DFT results

| compound | symmetry | functional | result |
|---|---|---|---|
| hexagonal PbRb2Si3O9 | P63/m, No. 176 | DFT-r2SCAN | average Bader volume of Rb 25.6 Å3; average Bader volume of Pb 13.1 Å3; average Bader volume of Si 2.8 Å3; average Bader volume of O 16.7 Å3 |
| trigonal NiNaRb2Cl6 | P-3m1, No. 164 | r²SCAN+U+rVV10 | magnetization M 0.10 μ_B/atom |